Simulation summary

| Formula | Symmetry | Case | Theory | Result |
|---|---|---|---|---|
| Co | P63/mmc | free-standing 1.19 nm thick (0001) film, 6 atomic layers, with 9.6 N atoms/nm² adsorbed in an ordered layer on the top face, 300 K, current along [11-20], by projection on atomic spheres | PBEsol | relative contribution of atomic layer 6 from the top to the ballistic conductance 17.3 % |
| AlSc | Pm-3m | freestanding 2.39-nm-thick (110)-oriented thin film, 10-layer slab at 300 K, current in the [001] direction, from site projections within atomic spheres | r2SCAN | proportion of the total ballistic conductance G$_{bal}$ on the Al and Sc atoms of plane 1 from the top 12.3 %; proportion of the total ballistic conductance G$_{bal}$ on the Al and Sc atoms of plane 2 from the top 12.1 %; proportion of the total ballistic conductance G$_{bal}$ on the Al and Sc atoms of plane 3 from the top 9.3 %; proportion of the total ballistic conductance G$_{bal}$ on the Al and Sc atoms of plane 4 from the top 7.7 %; proportion of the total ballistic conductance G$_{bal}$ on the Al and Sc atoms of plane 5 from the top 8.6 % |